Within GLLB-SC, a sheet of InAl2GaSe6 (+3.6% biaxial strain in its plane) is found to have a calculated energy band gap of 1.4 eV. Al$_{2}$CS (R3m) (under uniaxial strain of -1% in the [1$\bar{1}$00] direction) was studied in PBEsol, where its calculated energy band gap equals 0.7 eV. zinc telluride (ZnTe) (P6$_{4}$22) was studied in HSE06, where its calculated energy band gap equals 1.3 eV. As measured, ZnTe (sphalerite, F-43m) has a band gap of 2.25 eV (at Γ). TaWMo2Se8 (Pmm2) (+1.12% shear strain between [100] and [001]) was studied in PBE+D3(BJ), where its calculated energy band gap equals 0.0 eV. Within LDA, InSc$_{3}$O$_{6}$ (Cm) is found to have a calculated energy band gap of 3.6 eV. HfPtS$_{4}$ (P2/m) (uniaxial [100] strain of +3%, laterally clamped) was studied in HSE06@PBE, where its calculated energy band gap equals 1.4 eV. Within GW (G0W0 from PBE), Si$_{2}$GeO$_{6}$ (C2) is found to have a calculated energy band gap of 7.7 eV. In$_{2}$GaN$_{3}$ (P$\bar{3}$m1) was studied in LDA, where its calculated energy band gap equals 0.5 eV. In$_{5}$GaN$_{6}$ (P3m1) was studied in PBE+D3(BJ), where its calculated energy band gap equals 0.0 eV. CsSr$_{2}$AsCl$_{2}$ (P$\bar{6}$m2) (under +1.5% shear between [0001] and [1$\bar{1}$00]) was studied in GW (G0W0 from PBE), where its calculated energy band gap equals 1.1 eV. hafnium germanate (HfGeO$_{4}$) (Pmn2$_{1}$) was studied in HSE06@PBE, where its calculated energy band gap equals 5.6 eV. alpha-tin (Fd$\bar{3}$m) was studied in PBE+D3(BJ)+SOC, where its calculated energy band gap equals 0.0 eV. Experiment gives it a band gap of 0.0 eV (α (gray tin), zero-gap).